Computed values

DFT-r2SCAN run on Ir2CoGe4 (space group C2/m) finished: Ir-site bond length averaged over the 9 nearest neighbours = 2.670 Å